Simulation summary

- iron impurity diffusion along the Σ7 [-111](321) STGB of FCC aluminum: RPBE (remark: the same calculation in r2SCAN missed its lab check) ΔE_sub of Fe relative to the most stable Fe state there 0.42 eV, energy of the Fe interstitial/interstitialcy relative to the lowest-energy Fe configuration there 0.00 eV